Computed values

Q: What does SevenNet-0 (machine-learned potential) give for a neutral Al vacancy in TiCoAl (Cmcm) (36-atom cell, from the pure elements)?
A: The defect formation energy is 2.67 eV.

Task: estimate the GGA-PBEsol result for a neutral native hafnium interstitial in tetragonal HfIn2 (No. 123) (24-atom host supercell, Hf-rich regime).
Answer: defect formation energy 0.76 eV

Q: What does GGA-PBEsol give for a neutral vacant titanium site (site 4 of 5) in trigonal Ti5NbC3N3 (No. 156) (48-site supercell, all Δμ = 0 relative to the elemental phases)?
A: The defect formation energy is 5.69 eV.

Q: What does DFT-LDA give for a neutral vacant indium site (site 5 of 6) in trigonal In6PAs4Sb (No. 156) (36-site supercell, all Δμ = 0 relative to the elemental phases) (remark: doubtful: it includes the strain energy of another functional's geometry)?
A: The defect formation energy is 2.14 eV.

Q: What does SevenNet-0 (machine-learned potential) give for a neutral O interstitial in Ru2CuAl3 (P4/mmm) (24-atom cell, from the pure elements)?
A: The defect formation energy is -1.23 eV.

Task: estimate the GGA-PBEsol result for a neutral vacant scandium site (3-fold site) in orthorhombic Sc3Si (No. 62) (32-atom host supercell, Sc-rich regime).
Answer: defect formation energy 2.24 eV

Task: estimate the HSE06 hybrid DFT result for a neutral native manganese interstitial in orthorhombic MnAu14Ge (No. 38) (32-site supercell, all Δμ = 0 relative to the elemental phases) (remark: doubtful: it includes the strain energy of another functional's geometry).
Answer: defect formation energy 1.07 eV

Q: What does BLYP give for a neutral oxygen interstitial in tetragonal MoPd9Ag2 (No. 123) (24-site supercell, all Δμ = 0 relative to the elemental phases) (remark: doubtful: it includes the strain energy of another functional's geometry)?
A: The defect formation energy is 0.94 eV.

Q: What does HSE06 hybrid DFT give for a neutral vacant oxygen site (site 1 of 3) in monoclinic BeV2O6 (No. 5) (36-site supercell, all Δμ = 0 relative to the elemental phases)?
A: The defect formation energy is 2.40 eV.

Task: estimate the r2SCAN meta-GGA result for a neutral vacant sulfur site (site 1 of 7) in monoclinic CdZn7S7Se (No. 6) (32-site supercell, all Δμ = 0 relative to the elemental phases).
Answer: defect formation energy 4.20 eV

Task: estimate the r2SCAN+rVV10 result for a neutral Pt-on-Pd antisite (site 1 of 2) in CrPtPd6 (P4/mmm) (32-atom cell, from the pure elements) (remark: doubtful: it includes the strain energy of another functional's geometry).
Answer: defect formation energy -0.17 eV

Q: What does MACE-MPA-0 (machine-learned potential) give for a neutral vacant tin site (site 1 of 2) in tetragonal Pt12GaSn3 (No. 123) (32-site supercell, all Δμ = 0 relative to the elemental phases)?
A: The defect formation energy is 2.50 eV.

Task: estimate the DFT-LDA result for a neutral gallium antisite on the arsenic site (next to 4 Al) in orthorhombic Ga3Al3PAs5 (No. 25) (24-site supercell, all Δμ = 0 relative to the elemental phases).
Answer: defect formation energy 2.89 eV

Task: estimate the vdW-DF2 result for a neutral Ga-on-Ti antisite in TiMnCoGa (F-43m) (32-atom cell, from the pure elements) (remark: doubtful: it includes the strain energy of another functional's geometry).
Answer: defect formation energy 1.25 eV

Task: estimate the HSE06 hybrid DFT result for a neutral palladium antisite on the antimony site in tetragonal TiPd5Sb (No. 123) (28-site supercell, all Δμ = 0 relative to the elemental phases) (remark: doubtful: it includes the strain energy of another functional's geometry).
Answer: defect formation energy 0.60 eV

Task: estimate the GGA-PBEsol result for a neutral chromium antisite on the cobalt site in tetragonal CrMn2Co (No. 123) (32-site supercell, all Δμ = 0 relative to the elemental phases) (remark: doubtful).
Answer: defect formation energy 0.27 eV

Q: What does r2SCAN+rVV10 give for a neutral H interstitial in BaCoO2 (P3121) (36-atom cell, from the pure elements) (remark: doubtful: it includes the strain energy of another functional's geometry)?
A: The defect formation energy is -0.10 eV.

Task: estimate the SG4 result for a neutral Sn interstitial in AuCuSn2 (P1) (24-atom cell, from the pure elements) (remark: doubtful: it includes the strain energy of another functional's geometry).
Answer: defect formation energy 0.69 eV

Task: estimate the HSE06 hybrid DFT result for a neutral Zn-on-Ni antisite (site 1 of 2) in MnNi6Zn (P-6m2) (24-atom cell, from the pure elements) (remark: doubtful: it includes the strain energy of another functional's geometry).
Answer: defect formation energy 0.13 eV

Task: estimate the HSE06 hybrid DFT result for a neutral native indium interstitial in trigonal Co2In3 (No. 164) (30-atom host supercell, In-rich regime) (remark: doubtful: it includes the strain energy of another functional's geometry).
Answer: defect formation energy 0.38 eV

Task: estimate the MACE-MPA-0 (machine-learned potential) result for a neutral vacant titanium site (6-fold site) in rhombohedral Ti3VTe6 (No. 148) (30-site supercell, all Δμ = 0 relative to the elemental phases).
Answer: defect formation energy 1.90 eV

Task: estimate the r2SCAN+SOC result for a neutral La vacancy (12-fold site) in La2Pd5Ge2 (P4/mmm) (36-atom cell, from the pure elements) (remark: doubtful: it includes the strain energy of another functional's geometry).
Answer: defect formation energy 4.21 eV

Q: What does PET-MAD-S 1.6 (machine-learned potential) give for a neutral gold antisite on the silver site in triclinic CaAu10Ag2 (No. 2) (26-site supercell, all Δμ = 0 relative to the elemental phases)?
A: The defect formation energy is -0.05 eV.

Q: What does r2SCAN+rVV10 give for a neutral S vacancy (site 6 of 6) in HfZrPtS6 (P3m1) (36-atom cell, from the pure elements) (remark: doubtful: it includes the strain energy of another functional's geometry)?
A: The defect formation energy is 4.09 eV.